Simulation summary

Within HSE06, a Va_O-Mg_Hf pair in orthorhombic HfO2 (hafnium oxide) (space group Pca21) (ground-state configuration in each charge state) (remark: not checked against measurements) is found to have a ΔE_form at ε_vol = -1.5% (hydrostatic), q = -2, E_F at VBM of -18 meV, a ΔE_form at ε_vol = +1.5% (hydrostatic), q = -2, E_F at VBM of 15 meV, a ΔE_form (-2% biaxial strain, (001) plane, q = -2, E_F at VBM) of -126 meV, a ΔE_form (+2% biaxial strain, (001) plane, q = -2, E_F at VBM) of 1 meV, a change in defect formation energy at -1% strain under uniaxial stress along [100], charge state -2, Fermi level at the VBM of -46 meV and a change in defect formation energy at +1% strain under uniaxial stress along [100], charge state -2, Fermi level at the VBM of 38 meV.
Within HSE06, La on Zr's site in ZrSiO4 (space group I41/amd) (in its lowest form at each charge) (remark: not checked against measurements) is found to have a ΔE_form at ε_vol = -1.5% (hydrostatic), q = -1, E_F at VBM of 377 meV, a ΔE_form at ε_vol = +1.5% (hydrostatic), q = -1, E_F at VBM of -368 meV, a ΔE_form (-2% biaxial strain, (001) plane, q = -1, E_F at VBM) of 689 meV, a ΔE_form (+2% biaxial strain, (001) plane, q = -1, E_F at VBM) of -603 meV, a change in defect formation energy at -1% strain under uniaxial stress along [100] for charge state -1, most favorable orientation, Fermi level at the VBM of 158 meV and a change in defect formation energy at +1% strain under uniaxial stress along [100] for charge state -1, most favorable orientation, Fermi level at the VBM of -150 meV.
Within HSE06, the point defect Fe_La in A-lanthanum oxide (ground-state configuration in each charge state) (remark: the supercell may bias an open shell's anisotropy; not checked against measurements) is found to have a ΔE_form at ε_vol = -1.5% (hydrostatic), q = +1, E_F at VBM of -22 meV, a ΔE_form at ε_vol = +1.5% (hydrostatic), q = +1, E_F at VBM of 6 meV, a ΔE_form (+2% biaxial strain, (001) plane, q = +1, E_F at VBM) of 269 meV, a change in defect formation energy at -1% strain under uniaxial stress along [100] for charge state +1, most favorable orientation, Fermi level at the VBM of -6 meV and a change in defect formation energy at +1% strain under uniaxial stress along [100] for charge state +1, most favorable orientation, Fermi level at the VBM of 3 meV.
The point defect Pt_Si in 4H-silicon carbide (ground-state configuration in each charge state) was studied in HSE06 (remark: not checked against measurements), where its ΔE_form at ε_vol = -1.5% (hydrostatic), q = -1, E_F at VBM equals 170 meV, its ΔE_form at ε_vol = +1.5% (hydrostatic), q = -1, E_F at VBM equals -165 meV, its ΔE_form (-2% biaxial strain, (001) plane, q = -1, E_F at VBM) equals 299 meV, its ΔE_form (+2% biaxial strain, (001) plane, q = -1, E_F at VBM) equals -476 meV, its change in defect formation energy at -1% strain under uniaxial stress along [100] for charge state -1, most favorable orientation, Fermi level at the VBM equals 6 meV and its change in defect formation energy at +1% strain under uniaxial stress along [100] for charge state -1, most favorable orientation, Fermi level at the VBM equals -115 meV.
A H_i-Si_Ga pair in GaN (gallium nitride) (ground-state configuration in each charge state) was studied in HSE06 (remark: the pair may not be bound; not checked against measurements), where its ΔE_form at ε_vol = -1.5% (hydrostatic), q = +2, E_F at VBM equals 47 meV, its ΔE_form at ε_vol = +1.5% (hydrostatic), q = +2, E_F at VBM equals -47 meV, its ΔE_form (-2% biaxial strain, (001) plane, q = +2, E_F at VBM) equals 153 meV, its ΔE_form (+2% biaxial strain, (001) plane, q = +2, E_F at VBM) equals 132 meV, its change in defect formation energy at -1% strain under uniaxial stress along [100] for charge state +2, most favorable orientation, Fermi level at the VBM equals 95 meV and its change in defect formation energy at +1% strain under uniaxial stress along [100] for charge state +2, most favorable orientation, Fermi level at the VBM equals 45 meV.
The point defect C_O in monoclinic HfZrO4 (HZO) (space group Pc) (ordered alloy, ground-state structure in each charge state) was studied in HSE06 (remark: the supercell may bias an open shell's anisotropy; not checked against measurements), where its ΔE_form at ε_vol = -1.5% (hydrostatic), q = +3, E_F at VBM equals 148 meV, its ΔE_form at ε_vol = +1.5% (hydrostatic), q = +3, E_F at VBM equals -171 meV, its ΔE_form (-2% biaxial strain, (001) plane, q = +3, E_F at VBM) equals 221 meV, its ΔE_form (+2% biaxial strain, (001) plane, q = +3, E_F at VBM) equals -332 meV, its change in defect formation energy at -1% strain under uniaxial stress along [100], charge state +3, Fermi level at the VBM equals 36 meV and its change in defect formation energy at +1% strain under uniaxial stress along [100], charge state +3, Fermi level at the VBM equals -42 meV.
Within HSE06, a H_i-Mg_Ga pair in β-gallium oxide (ground-state configuration in each charge state) (remark: not checked against measurements) is found to have a ΔE_f (q = 0) at a hydrostatic volume change ΔV/V_0 = -1.5% of 73 meV, a ΔE_f (q = 0) at a hydrostatic volume change ΔV/V_0 = +1.5% of -75 meV, a formation enthalpy change of the defect in charge state 0 with -2% equibiaxial strain in the (001) plane of 187 meV, a formation enthalpy change of the defect in charge state 0 with +2% equibiaxial strain in the (001) plane of -181 meV, a change in defect formation energy at -1% strain under uniaxial stress along [100], charge state 0 of 44 meV and a change in defect formation energy at +1% strain under uniaxial stress along [100], charge state 0 of -42 meV.
Within HSE06, a Va_Si-Sn_Si pair in Si (silicon) (ground-state configuration in each charge state) (remark: the spin is unsure) is found to have a ΔE_f (q = 0) at a hydrostatic volume change ΔV/V_0 = -1.5% of -107 meV, a ΔE_f (q = 0) at a hydrostatic volume change ΔV/V_0 = +1.5% of 93 meV, an E_f(ε) − E_f(0) for charge state q = 0, biaxial strain ε = -2% in the (001) plane, most favorable orientation of -232 meV, an E_f(ε) − E_f(0) for charge state q = 0, biaxial strain ε = +2% in the (001) plane, most favorable orientation of 111 meV, a formation energy at -1% strain under [110] uniaxial stress relative to the unstrained crystal, charge state 0, energetically most favourable orientation of -111 meV and a formation energy at +1% strain under [110] uniaxial stress relative to the unstrained crystal, charge state 0, energetically most favourable orientation of -30 meV.